First-principles data

optB88-vdW//r²SCAN+rVV10 predicts that the reaction Ru(tmm)(CO)3 → C7H5O3Ru* + H* (by C-H scission; Ru(tmm)(CO)3 = tricarbonyl(trimethylenemethane)ruthenium) at a full inhibitor layer of trimethylamine (bound by NMe3 → C3H8N* + ½ H2; 3.2 per nm²), less one molecule per cell, on bare Ru(0001) slab (1.57 nm² cell) (remark: not checked against measurements; other bonds change too) has a reaction energy (from the separated reactants to the adsorbed products) of -2.96 eV.